First-principles data

1. K2PdSe2 (Cmc21): MACE-MPA-0 (machine-learned potential) formation energy -0.90 eV atom⁻¹
2. VNaBr₆ (#216): PET-OMat-S (machine-learned potential) (remark: without LO-TO splitting) highest optical phonon frequency at Γ 207 cm⁻¹
3. Pd₄FeMn₃ (#10): PBEsol a-axis length 4.500 Å, unit-cell edge length b 2.844 Å, c-axis length 8.979 Å, ρ 9.544 g cm⁻³, ⟨d_NN⟩ 2.649 Å, cell angle beta (conventional cell) 101.9 deg
4. Mn5B2 (C2/c), +2% uniaxial strain along [010]: HSE12s (remark: doubtful: the result may owe much to the strain of another method's geometry) N(E) within ~0.4 eV of E_F 0.326 states/eV per atom, degree of spin polarisation around E_F -30.94 %, largest local magnetic moment (spin contribution) 3.427 μ_B
5. Y2SiCrO8 (I-4), at 6 GPa: PBEsol V/N 10.8 Å³/atom
6. Zn2CrO4 (C2/c): PBEsol+DMFT theoretical bandgap 1.49 eV
7. PtRu₅CoTa₅ (#44): HSE06 theoretical bandgap 0.00 eV
8. ordered Ba₀.₅Ca₀.₅HfO₃ (#225), keeping the BaSrHf₂O₆ lattice: HSE06 electron effective mass m* 0.48 m_e
9. Al₃B₃Sb₄As₂ (#156), -2.4% biaxial strain parallel to (0001): r2SCAN V/N 21.0 Å³/atom
10. Fe5Pt4Co (P4/mmm): PET-OMat-S (machine-learned potential) formation energy -0.18 eV atom⁻¹
11. CuRu₂Nb (#123): r2SCAN V/N 14.0 Å³/atom
12. C₂₀H₁₃Br₂As (#2): HSE06+D3 electron effective mass m* 2.49 m_e